{"compound": "bare m-HfO2(001) surface", "system": "ordered monolayer of the thiol C6H6S (R-SH → RS* + H*, R = phenyl, H* on a surface anion), molecular coverage 3.79 nm⁻², 2 per periodic cell", "method": "rev-vdW-DF2", "remark": "not checked against measurements", "ΔE_rxn per molecule (vs uncoated surface + gas, negative if favourable) [eV]": -1.67, "area-normalised energy of reaction between the uncoated substrate and the vapour (negative when exothermic) [eV/nm²]": -6.3}
{"compound": "aqueous [Au(C5H7O2)(H2O)]", "system": "linear, singlet, ligand bound by 1 C; ligand, in any protonation state: acetylacetonate", "method": "B3LYP-D4/C-PCM with no outer waters", "max. harmonic vib. freq. [cm-1]": 3795}
{"compound": "Hf0.5Zr0.5O2 in the tetragonal P42/nmc phase with 6.25% germanium substitution on the cation sublattice", "system": "polar-phase (111) in-plane lattice, ε∥ = -3%, this phase in its lowest-energy epitaxial orientation, single quasirandom Hf15Zr15Ge2O64 supercell", "method": "LDA", "remark": "not checked against measurements; the tetragonal cell is distorted, and is tetragonal only on average", "theoretical electronic band gap (counting any defect levels) [eV]": 4.12}
{"compound": "thermal ALD of Ru on Ru(0001) from RuCp2, then NH3", "system": "doses: 10 Pa for 2 s then 100 Pa for 10 s, with 5 s purges", "method": "a mean-field microkinetic model on optB88-vdW//rev-vdW-DF2 (worse than guessing on published processes)", "remark": "this model missed its lab check; the model has no sink for the precursor's carbon, so any that stays limits growth; no growth of Ru, with solid C favoured; that may be false, as this functional puts deposition too far uphill; not yet steady", "net growth per cycle (GPC) of Ru at 100 °C [atoms/nm²]": 0.00}
{"compound": "interstitial O2 in a-In2O3", "method": "HSE06", "remark": "a learned potential made the glass; not checked against measurements, and a related check on crystals missed", "standard deviation over sites beside voids of the effective correlation energy U [eV]": 0.59}
{"compound": "rutile TiO2", "space_group": "P42/mnm", "system": "vacancy of O, charge +1, spin 1/2, about Cs symmetry, nucleus: O with 3 Ti at 1.87 to 1.99 Å, 1.99 Å from the atom with the most spin", "method": "HSE06", "remark": "the defect's images may have set the spin's place; its structure isn't quite that of the measured centre", "oxygen-17 hyperfine interaction tensor eigenvalue closest to zero [MHz]": 0.35, "¹⁷O HFC principal value Aii (second largest in magnitude) [MHz]": 9.02, "¹⁷O principal hyperfine coupling constant (largest in magnitude) [MHz]": 11.2, "core contribution to the ¹⁷O Fermi contact term [MHz]": -1.30}
{"compound": "the gas-phase reaction InF(OH)2 → In(OH)2 + F", "method": "ωB97M-V//PBE0-D3(BJ)", "remark": "not checked against measurements", "bond strength as the dissociation enthalpy at T = 298 K [kJ/mol]": 448.4, "Gibbs energy change on reaction at 298 K and 1 bar [kJ/mol]": 409, "Gibbs energy change on reaction at 500 K and 1 bar [kJ/mol]": 381, "Gibbs energy change on reaction at 700 K and 1 bar [kJ/mol]": 353}
{"compound": "the reaction Si3H8* → SiH3SiH2* + SiH3* on Si-terminated C54-TiSi2(111) precovered with 8.8 Si per nm²", "system": "1.36 nm² cell", "method": "RPBE//rev-vdW-DF2", "remark": "not checked against measurements", "reaction energy relative to isolated adsorbed species, without coadsorbate interactions [eV]": -0.87}
{"compound": "zinc blende Ga0.75Sc0.25N with In on 16.7% of the cation sites", "system": "stress-free, one quasi-random Ga28Sc12In8N48 cell", "method": "r2SCAN+rVV10", "effective coordination number of N": 3.9, "d_mean(N), bond length [Å]": 2.010}
{"compound": "gallium(III) antimonide", "space_group": "F-43m, no. 216", "system": "intrinsic stacking fault on (111), εzz = +3% (z ∥ plane normal), enthalpy at the corresponding fixed σzz", "method": "PBEsol on r2SCAN geometries", "remark": "not checked against measurements", "fault energy per unit area [mJ/m²]": 38.9}
{"compound": "AuInY", "space_group": "P-62m, no. 189", "system": "r2SCAN-relaxed structure", "method": "HSE06", "ballistic conductance per unit area across the (0001) plane [×10¹⁵ S/m²]": 0.504, "ballistic conductance per unit area across the (10-10) plane [×10¹⁵ S/m²]": 0.148, "ballistic conductance per unit area across the (11-20) plane [×10¹⁵ S/m²]": 0.143, "ballistic conductance per unit area across the (10-11) plane [×10¹⁵ S/m²]": 0.456}
{"compound": "Ga dangling bond (backed by three As) with added H near the interface of Al2O3 on In0.5Ga0.5As(110)", "system": "0.8-Å depth in In0.5Ga0.5As relative to interface 2, where the lower (110) face of In0.5Ga0.5As meets Al2O3", "method": "r2SCAN", "remark": "one site in one model; this method missed its lab check", "gallium-hydrogen bond length, charge state 0 [Å]": 1.570, "harmonic Ga-H stretch frequency at charge 0 [cm-1]": 1864, "anharmonic Ga–H stretching frequency, charge state 0 [cm-1]": 1800, "harmonic Ga–deuterium stretch wavenumber, q = 0 [cm-1]": 1328, "anharmonically corrected Ga-D stretch wavenumber for charge state 0 [cm-1]": 1295}